Q: What does DFT (PBE) give for Cs₂GaBi (C2/c)?
A: The enthalpy of formation is -0.26 eV atom⁻¹.

Task: estimate the r2SCAN+rVV10 result for LiCa₃ (R3̄m).
Answer: ρ_calc 1.40 g/cc, E_coh 2.02 eV atom⁻¹ and electronic DOS g(EF) 1.032 per eV per atom

Task: estimate the r2SCAN meta-GGA result for orthorhombic CaHfO₃ (Pnma).
Answer: high-frequency dielectric constant ε∞ (r2SCAN) 4.09

Task: estimate the r2SCAN+rVV10 result for CaCu₄P₂ (R3̄m).
Answer: ρ_calc 5.81 g/cc, energy above the convex hull of competing phases 41 meV per atom, E_coh 4.17 eV atom⁻¹ and electronic DOS g(EF) 0.19 per eV per atom

Task: estimate the optB86b-vdW result for BiHgOSF (P4/nmm).
Answer: average volume per atom 17.6 Å³/atom

Task: estimate the r2SCAN meta-GGA result for Li₂CaZn₅Fe₂O₁₀ (P1).
Answer: ρ_calc 4.54 g/cc, energy above the convex hull of competing phases 53 meV per atom and E_coh 4.38 eV atom⁻¹

Q: What does DFT (PBE) give for CsLiWO₄ (P6₃)?
A: The ρ_calc is 4.48 g/cc, the energy above the convex hull of competing phases is 11 meV per atom and the E_coh is 5.60 eV atom⁻¹.

Q: What does r2SCAN with spin-orbit coupling in second variation give for ilmenite-type NaMnCl₃?
A: The r2SCAN m_orb at the site with the largest local moment is 0.001 μ_B.

Task: estimate the r2SCAN+rVV10 result for Sr₂Cu₃O₄Cl₂ (I4/mmm).
Answer: ρ_calc 4.50 g/cc and E_coh 4.57 eV atom⁻¹

Q: What does r2SCAN+rVV10 give for (CO₂)(BrCl) (P2₁)?
A: The ρ_calc is 2.53 g/cc, the energy above the convex hull of competing phases is 48 meV per atom and the E_coh is 4.08 eV atom⁻¹.

Q: What does r2SCAN meta-GGA give for VSeBr (Pmmn) (remark: the magnetic order is undecided)?
A: The net spin moment is 0.67 μB/atom.

Q: What does r2SCAN meta-GGA give for U₃Si₅B₇ (Pm)?
A: The ρ_calc is 7.87 g/cc, the energy above the convex hull of competing phases is 189 meV per atom, the E_coh is 5.78 eV atom⁻¹ and the electronic DOS g(EF) is 0.42 per eV per atom.